## MgCdHg2Br8, sheet
DFT-PBE results
energy of mixing from CdHgBr4 and MgHgBr4 as such sheets: 1.018 meV/atom